Simulation summary

PBEsol on r2SCAN+rVV10 geometries predicts that a substrate-free HfO₂ film 6 cation layers thick, cut parallel to the (001) plane of the antipolar Pbca crystal (indexed on a 10.0 × 5.2 × 5.0 Å cell, bare) (remark: not checked against measurements; it may have no barrier to the lower form; only metastable) has a surface energy (mean of both faces) of 1.77 J/m2, an energy relative to the bulk monoclinic (P21/c) phase of 521.2 meV per cation and a magnitude of the difference between its faces' vacuum levels of 0.00 eV.